Calculated properties

Zr3Ni20B6 in No. 225; r2SCAN; intensity reflection coefficient at 450 nm 50 %; intensity reflection coefficient at 550 nm 58 %; intensity reflection coefficient at 633 nm 56 %; intensity reflection coefficient at 650 nm 57 %
Fe7Ti5O18 in No. 1; r2SCAN+U; magnetic moment per atom 0.7 μB/atom
MoCo2Pt in No. 119; r2SCAN; magnetization 0.62 T; P(EF) 24 %
C6H6AgN3O4 in No. 14; r2SCAN+rVV10 shifted to the HSE06 gap; direct-transition absorption onset at α = 1 × 10⁴ cm⁻¹ 5.01 eV; computed onset energy in excess of the band gap Eg 0.13 eV; direct-transition absorption onset at α = 10 × 10⁴ cm⁻¹ 5.92 eV; linear absorption coefficient (direct transitions, 589 nm) 0.00 per μm; η_max of an ideal 0.5 μm thick solar cell (direct transitions only) 0.0 %
TiNbC2 in No. 166; r2SCAN (remark: metallic, and in good metals electrons carry most of the heat); κe (Wiedemann–Franz, 300 K) 38 W m-1 K-1; bulk modulus divided by modulus of rigidity 1.36; speed of sound (longitudinal) 9.43 km/s; S-wave velocity VS 5.74 km/s; average sound velocity 6.34 km/s; Debye temp. 856 K; minimum phonon thermal conductivity 2.4 W m-1 K-1
CsAg2AlF6 in No. 148; r2SCAN shifted to the HSE06 gap; long-wavelength refractive index 1.54; electronic dielectric constant 2.36; refractive index n (λ = 589 nm) 1.55; long-wavelength refractive-index anisotropy 0.005; Δn(589 nm) 0.005; Abbe number (νd) 68
PdNTe in No. 14; r2SCAN+rVV10; N–N nearest-neighbor distance 1.09 Å; nearest-neighbour Pd–Te distance 2.75 Å
CuAsSe2 in No. 33; r2SCAN; ΔE_hull 79 meV per atom; E_coh per atom 3.05 eV/atom; mass per unit volume 5.18 g/cc